Simulation summary

Calculations on CoVS2 (No. 62) with DFT (r2SCAN) yield a closest Co–S contact distance of 2.16 angstrom and a closest V–S contact distance of 2.33 angstrom. With DFT (r2SCAN), we obtain for Hf4GaP (No. 124) a real relative permittivity (n² − k²) at 633 nm of 3.1 and an absorptive part ε_2 of the complex permittivity for 633 nm light of 19. Calculations on Ca2Ir2Sn2B (No. 12) with DFT (r2SCAN) yield a density of electronic states at ε_F of 0.31 per eV per atom. With DFT (r2SCAN), we obtain for Ti2SbN (No. 194) a CIE L* of 77, a CIELAB a* of 7, a b* value of -2 and a C* (CIELAB color) of 7.